DFT results

According to PBEsol, monoclinic SiSn (Cm) has a volume of 26.6 Å³/atom.
At the PET-OMAD-S (machine-learned potential) level, tetragonal Sn₅STe₄ (I4/mmm) (+1% biaxial strain in the (001) plane) shows a volume of 30.1 Å³/atom.
According to PBEsol, monoclinic ZnAl₂ZrN₄ (Pm) (at 3 GPa) has a volume of 11.7 Å³/atom.
According to PBE, monoclinic RuCo₂NiSi₈ (C2/m) (at 6 GPa) has a volume of 13.1 Å³/atom.